DFT results

| compound | space group | system | method | remark | calculated band gap [eV] | expt. |
|---|---|---|---|---|---|---|
| Pd$_5$CdAs | P4/mmm, tetragonal | -1.5% strain applied along the [001] axis | PBE | - | 0.0 | - |
| NbWMoS6 | Cm | +3% biaxial strain in the (010) plane, other dimensions held | PBE+D3(BJ) | - | 0.0 | - |
| WSeTe | P-6m2, hexagonal | - | LDA | - | 0.8 | - |
| ordered Sn$_{0.1}$Ge$_{0.1}$Si$_{0.8}$ | R3m, rhombohedral | +0.75% (0001) biaxial strain | LDA | doubtful: the gap is so narrow that the bands may be crossed or inverted | 0.0 | - |
| Hf2ZrTiO8 | Cm | at 8 GPa | PBEsol | - | 3.0 | - |
| V$_2$Mo$_2$O$_{11}$ | R-3m, rhombohedral | -0.5% strain applied along the [0001] axis | PBE0 | - | 2.4 | - |
| LaAg$_2$ | P6/mmm, hexagonal | lattice fixed to that of LaZn$_2$ | PBEsol | - | 0.0 | - |
| ordered Hf$_{0.5}$Zr$_{0.5}$S$_2$ | P2/m, monoclinic | +6.75% shear deformation between [010] and [100] | HSE06@PBE | - | 1.5 | - |
| ordered Si$_{0.5}$Ge$_{0.5}$ | P3m1, trigonal | - | HSE06 | - | 1.0 | Si0.5Ge0.5 (alloy, amorphous): optical gap = 1.45 eV (film, hydrogenated a-Si,Ge:H, about 50 at.% Ge, glow discharge, Tauc plot) |
| SrPbTi2O6 | P4/mmm | - | HSE03 | - | 3.0 | Pb0.5Sr0.5TiO3 (alloy): optical gap = 3.55 eV (film) |
| BN (boron nitride) | P6$_3$/mmc, hexagonal | +1% (0001) biaxial strain | PBE0@PBE | - | 5.5 | unstrained BN (hexagonal, P63/mmc): band gap = 5.9 eV (direct) |
| Cd$_3$Be$_3$SSe$_5$ | P3m1, trigonal | -1.5% (0001) biaxial strain | PBE | - | 0.8 | - |